{"compound": "trigonal ordered MgS0.75Te0.25", "space_group": "P3m1", "method": "PBEsol", "electron effective mass [electron masses]": 0.24}
{"compound": "orthorhombic YSc2Ga2N5", "space_group": "Imm2", "system": "+1.6% uniaxial strain parallel to [001]", "method": "r2SCAN+D3(BJ)", "electron effective mass [electron masses]": 0.36}
{"compound": "trigonal ordered MoS0.25Se1.75", "space_group": "P3m1", "method": "PBE+D3(BJ)", "electron effective mass [electron masses]": 0.59}
{"compound": "orthorhombic ordered PbS0.25Se0.75", "space_group": "Pmm2", "method": "LDA", "electron effective mass [electron masses]": 0.11}
{"compound": "Mg3Al2O6", "space_group": "R3m", "system": "+1.6% biaxial strain in the (0001) plane, other dimensions held", "method": "PBEsol", "electron effective mass [electron masses]": 0.33}
{"compound": "rhombohedral ordered Ge1.5Si1.5N4", "space_group": "R3", "system": "+1.5% uniaxial strain parallel to [0001]", "method": "PBE", "electron effective mass [electron masses]": 0.33}
{"compound": "hexagonal ordered Ba0.5Sr0.5MnO3", "space_group": "P-6m2", "system": "+1.2% uniaxial strain parallel to [1-100]", "method": "r2SCAN", "remark": "not the ground state", "electron effective mass [electron masses]": 0.95}
{"compound": "Sc2GeHfO7", "space_group": "Cm", "system": "+2% biaxial strain in the (001) plane", "method": "revTPSS", "remark": "doubtful", "electron effective mass [electron masses]": 1.54}
{"compound": "monoclinic GeTi2O6", "space_group": "C2", "method": "MS2", "remark": "doubtful", "electron effective mass [electron masses]": 2.05}
{"compound": "orthorhombic ordered LiTa0.5Nb0.5O3", "space_group": "Amm2", "system": "(100) in-plane biaxial strain of +4.5%", "method": "PBEsol", "remark": "doubtful", "electron effective mass [electron masses]": 2.90}
{"compound": "GeSi5N8", "space_group": "Pm", "method": "GFN1-xTB (tight binding)", "electron effective mass [electron masses]": 0.89}
{"compound": "orthorhombic ordered Mg0.75Zn0.25O", "space_group": "Imm2", "system": "+2% uniaxial deformation along [100], cell otherwise fixed", "method": "rSCAN", "electron effective mass [electron masses]": 0.32}
{"compound": "tetragonal Ca2TiSnO6", "space_group": "P4mm", "system": "at the lattice parameters of Pb2TiSnO6", "method": "PBEsol+U", "electron effective mass [electron masses]": 0.33}
{"compound": "rhombohedral LiPO3 (lithium metaphosphate)", "space_group": "R3m", "method": "rev-vdW-DF2", "electron effective mass [electron masses]": 0.71}
{"compound": "orthorhombic ordered Na0.5Li0.5TaO3", "space_group": "Pmm2", "method": "r2SCAN+rVV10", "electron effective mass [electron masses]": 0.49}
{"compound": "monoclinic CaMgCd2Cl8", "space_group": "P2/m", "method": "PBE+D3(BJ)", "electron effective mass [electron masses]": 0.46}
{"compound": "trigonal TiO2 (titania)", "space_group": "P3_221", "system": "+1.6% uniaxial deformation along [1-100], cell otherwise fixed", "method": "PBEsol", "electron effective mass [electron masses]": 1.14, "experiment": "unstrained TiO2 (anatase, I41/amd): electron mass 1 m_e (smallest effective mass, slightly oxygen-deficient)"}
{"compound": "monoclinic Ca4GeN4", "space_group": "P2_1/c", "method": "PBEsol", "electron effective mass [electron masses]": 0.35}
{"compound": "WTe2 (tungsten telluride)", "system": "atomically thin sheet", "method": "PBEsol", "electron effective mass [electron masses]": 0.31}
{"compound": "orthorhombic GaAlBN3", "space_group": "Cmcm", "method": "rev-vdW-DF2", "electron effective mass [electron masses]": 0.38}
{"compound": "YInAlN3", "space_group": "C2/m", "method": "PBEsol", "electron effective mass [electron masses]": 0.17}
{"compound": "BaPbZr2O6", "space_group": "P4/mmm", "method": "PBE", "electron effective mass [electron masses]": 0.92}
{"compound": "monoclinic Zn2GaSc3O8", "space_group": "Cm", "system": "at the lattice parameters of Zn2GaAl3O8", "method": "LDA", "electron effective mass [electron masses]": 0.49}
{"compound": "LiMgAs", "space_group": "Pnma", "method": "PBEsol", "remark": "doubtful", "electron effective mass [electron masses]": 0.30}
{"compound": "W2MoS3Se3", "system": "atomically thin sheet, in-plane εxx = εyy = +3%", "method": "PBEsol", "electron effective mass [electron masses]": 0.36}
{"compound": "trigonal In4BSc3N8", "space_group": "P3m1", "method": "PBEsol", "electron effective mass [electron masses]": 0.19}
{"compound": "ScGe2SbTe5", "space_group": "P3m1", "method": "rev-vdW-DF2", "electron effective mass [electron masses]": 0.38}
{"compound": "Ga2AlN3", "space_group": "Cm", "system": "-4.5% biaxial strain in the (100) plane, other dimensions held", "method": "PBE", "electron effective mass [electron masses]": 0.25}
{"compound": "PbFCl-type BaFCl", "system": "at a pressure of 1.5 GPa", "method": "r2SCAN+D4", "electron effective mass [electron masses]": 0.54}
{"compound": "hexagonal MgZn2O3", "space_group": "P6_3mc", "method": "PBE", "electron effective mass [electron masses]": 0.22}
{"compound": "Sc2In2GaN5", "space_group": "Imm2", "method": "PBEsol", "electron effective mass [electron masses]": 0.15}
{"compound": "MgSnO2", "space_group": "P4mm", "method": "rev-vdW-DF2", "remark": "doubtful", "electron effective mass [electron masses]": 0.53}